First-principles data

| Crystal | Space group | System | Method | Result |
|---|---|---|---|---|
| MgHg3Se3Te | P3m1 | +1.5% biaxial strain in the (11-20) plane | PET-MAD-S 1.6+D3(BJ) (machine-learned potential) | atomic volume 30.2 Å^3/atom |
| Ge₅C₃ | P-43m | - | PET-OMat-S (machine-learned potential) | G_VRH 88.90 GPa; Hill-averaged Young's modulus 215.6 GPa; C11 215.0 GPa; C12 80.11 GPa; C44 107.0 GPa; Voigt-Reuss-Hill Poisson ratio ν_VRH 0.213 |
| Ti4CoZn3 | P4/mmm | - | PET-OMat-S (machine-learned potential) | lowest zone-center optical phonon frequency (negative if imaginary) 70.70 cm^-1 |
| HfMnPd₆ | P4/mmm | - | HSE06 | computed band-gap energy 0.00 eV |